Simulation summary

We ran PBEsol on Ti2CrN3 (space group Immm, #71) and found that its length of lattice vector a is 2.958 angstrom, its unit cell dimension b is 4.177 angstrom, its c is 8.781 angstrom, its theoretical density is 5.809 g/cm^3, its average nearest-neighbour interatomic distance is 2.058 angstrom and its d_min(Cr–first shell) is 2.063 angstrom.
Experimentally, In (face-centred tetragonal, I4/mmm) has a density of 7.31 g/cm³ (293 K). When In (space group P63/mmc) is calculated with PBEsol, the length of lattice vector a is 3.300 angstrom, the c is 10.85 angstrom, the theoretical density is 7.454 g/cm^3 and the average nearest-neighbour interatomic distance is 3.300 angstrom.
When LaBi3O8 (space group Cm, #8) (+3% biaxial strain in the (100) plane) is calculated with r²SCAN, the length of lattice vector a is 15.13 angstrom, the unit cell dimension b is 4.267 angstrom, the c is 5.778 angstrom, the theoretical density is 7.959 g/cm^3, the average nearest-neighbour interatomic distance is 2.139 angstrom and the d_min(La–first shell) is 2.427 angstrom.
We ran PBE on H2CoSeO5 (space group C2/c, #15) and found that its length of lattice vector a is 7.087 angstrom, its unit cell dimension b is 8.171 angstrom, its c is 7.668 angstrom, its theoretical density is 3.638 g/cm^3, its average nearest-neighbour interatomic distance is 1.496 angstrom and its cell angle beta (conventional cell) is 115.3 degrees.